Calculated properties

formula	space group	system	method	remark	result
monoclinic O2Zr	P21/c	O vacancy neighboring a Ca-for-Zr substitution, charge -1, spin 1/2, on the O site with 3 Zr at a mean 2.09 Å, about C1 symmetry, nucleus: Zr with 6 O at 2.04 to 2.26 Å, with the most spin	HSE06	not checked against measurements	quadrupole interaction constant eQV_zz/h for zirconium-91 -48.2 MHz; electric field gradient asymmetry parameter 0.54
cleavage of the Si–N bond of the silicon nitride cluster model Si(NH2)3-N(SiH3)2 by HCl in aqueous solution	-	3 further explicit waters, etchant at 1 mol/L, its parts already together, direct path with no adduct	ωB97M-V/SMD//B3LYP-D4	this method missed its lab check; another of the molecules may react from a side branch more easily; ωB97M-V's Si-N barriers are far below those from measured etch rates	gas-phase electronic contribution to ΔG‡ at 25 °C 46.2 kJ/mol; ΔΔG‡_solv (continuum model, 25 °C) 39.7 kJ/mol; zero-point correction to the Gibbs free energy barrier at 25 °C -5.9 kJ/mol; thermal enthalpy contribution to ΔG‡ at 25 °C -0.1 kJ/mol; entropic contribution (−TΔS‡) to the Gibbs free energy of activation at 25 °C 2.4 kJ/mol
amorphous InGaO_x (In/Ga = 1/5)	-	Ga atom (bonded to 4 O at 1.83 to 1.88 Å), defect-free, quenched sample 7	r²SCAN with semicore states	such values missed their lab check; a learned potential made the glass; the sign means little, as η is near 1	NQCC C_Q for Ga-71 -8.6 MHz
bare W(110)	-	surface W atom (bonded to 10 W, and to C of the adsorbate; level with the adsorbate-free surface's top heavy atom) beside intact adsorbed CF3COOH, coverage 0.88 per nm²	r²SCAN ΔSCF on r²SCAN+rVV10 geometries	its lab check passed, but had no case like this	W 4f7/2 binding energy (referenced to the Fermi level, calibrated to one measured line) 31.07 eV; W 4f7/2 CLS relative to the substrate component -0.32 eV; W 4f7/2 BE shift from the substrate line (initial-state part only) -0.16 eV; final-state contribution to the W 4f7/2 core-level shift relative to the substrate peak -0.16 eV
a vacancy of In beside an adatom of H in free-standing monolayer InSe	-	-	rev-vdW-DF2	a lower state was found; such values missed their lab check	trap level E_t − E_v (+2/0) -0.17 eV; trap depth E_c − E_t (+2/0) 1.63 eV; vacuum-referenced (+2/0) charge transition level -6.32 eV
(101) surface of α-cristobalite SiO2 with 4.9 Q³ silanols/nm²	-	band of the antisymmetric deformation of CH3 bonded to Si (6 modes per cell) at the reacting site before the step O-SiMe3* + SiH2Cl2 → O-SiH2Cl* + SiMe3Cl (earlier: SiMe3(NMe2) binds at O-H and loses NMe2 as HNMe2), 1.6 nm² cell	rev-vdW-DF2	such values missed their lab check in r2SCAN+rVV10	mean harmonic wavenumber weighted by IR intensity 1414 cm-1
AlN	-	Ti-for-Al substitution neighboring a Mg-for-Al substitution, charge +1, spin 1/2, about Cs symmetry, nucleus: Mg with 4 N at 1.98 to 2.21 Å, part of the defect, 2.21 Å from the atom with the most spin	DD-PBE0 on HSE06 geometries	-	e²qQ/h for ²⁵Mg 19.6 MHz; spin density integrated over the atom's Voronoi cell 0.027 electrons
surface reaction HCOOH* → COOH* + H* on the (211) face of rhodium at an initial methylcyclopentadienyl (MeCp) coverage of 1.7 nm⁻²	-	1.78 nm² cell	rev-vdW-DF2	this method missed its lab check on clean surfaces' barriers; the layer has a lower arrangement that the search missed; any barrier to entering the layer is left out; no saddle, as the path falls straight to the products	E_a,app along the proposed path (gas-phase reactant as reference) -0.95 eV
amorphous In-Zn oxide (In:Zn = 1:3)	-	O atom (bonded to 1 In and 3 Zn; 2.55 Å from the defect) at an O vacancy with one H 3.5 Å away (charge -1; as H on metal; the missing O was bonded to 1 In and 3 Zn; the metals nearest to the vacant site are Zn at 1.5 Å, Zn at 2.0 Å, Zn at 2.1 Å, In at 2.1 Å and In at 3.5 Å)	LAK on r²SCAN geometries	such values missed their lab check; a learned potential made the glass; it may ionize in a larger cell; metals trap two of the electrons, and in HSE06 such forms are almost never as stable as charge +1	C_Q(¹⁷O) 2.95 MHz
H2 dissociation (H2* → 2 H*) on Mo(110) with 12.5 preadsorbed NH per nm²	-	1.12 nm² cell	r²SCAN+rVV10//rev-vdW-DF2	not checked against measurements	energy change of the surface reaction, each species adsorbed on its own -0.84 eV
NH2/H-terminated Si(100)-(2×1) (one of each per dimer, all NH2 on the same side of the dimer row)	-	C atom (in C2H6In; bonded to 3 H and In; one of 2 alike) of the adsorbed product of the step N-H* + InMe3 → N-InMe2* + CH4, coverage 0.85 per nm²	r²SCAN+rVV10	the product may have lower forms	C-H bond distance 1.09 Å; C-In bond distance 2.17 Å; height z (z = 0 at the top heavy atom of the adsorbate-free surface) 2.4 Å
polar Pca2₁ Hf0.25Zr0.75O2 containing Ca on 6.25% of cation sites together with compensating O-site vacancies on 3.12% of O sites	-	stress-free, one quasi-random Zr23Hf7Ca2O62 cell, lowest unconstrained path found for polarization reversal in 32 formula units	r²SCAN+rVV10	not checked against measurements	ΔE_sw (switching barrier) 26.7 meV per formula unit